DFT results

With HSE12s, we obtain for the (100) face of gersdorffite-Pca21 (NiAsS) (11.2 Å thick) (remark: doubtful: it includes the strain energy of another functional's geometry) a surface energy of 0.2 J/m2.

With PBEsol+SOC, we obtain for the (100) surface plane of ErFe₂B₂ [I4/mmm, no. 139] (3.6 Å thick) a surface energy of 2.4 J/m2.

Calculations on Rh substituting for Al in AgAlTe2 [I-42d] (1 in 8) with r2SCAN meta-GGA yield a net spin moment of the cell of 2 μB and a largest spin moment on one atom of 1.060 μB.

Calculations on tetragonal WPt$_{4}$Cu$_{3}$ (100) [I4/mmm] (9.7 Å thick) with DFT-LDA (remark: doubtful: it includes the strain energy of another functional's geometry) yield a surface energy of 2.8 J/m2.

With AM05, we obtain for a neutral Ag-on-V antisite in VAgAl2 [P4/mmm] (32-atom cell) a density of states within about 0.4 eV of the Fermi level of 0.466 states/eV per atom.

Calculations on a neutral Pd monovacancy (v$_{Pd}$) in tetragonal V$_{3}$Pd$_{2}$ [I4/mmm] (25-atom simulation cell) with revTPSS yield a density of states within about 0.4 eV of the Fermi level of 0.942 states/eV per atom.

With DFT (PBEsol), we obtain for a neutral Ca monovacancy (V$_{Ca}$) in rhombohedral CaCr$_{2}$HfO$_{6}$ [R3] (40-atom simulation cell) (remark: doubtful: the moment doesn't fit the electron count, so bands are partly filled on this k-mesh) a net spin moment of the cell of 0.910 μB and a largest spin moment on one atom of 2.340 μB.

Calculations on tetragonal Sc$_{3}$Mo$_{4}$ (100) [I4/mmm] (6.3 Å thick) with HSE06 hybrid DFT yield a work function of 3.5 eV.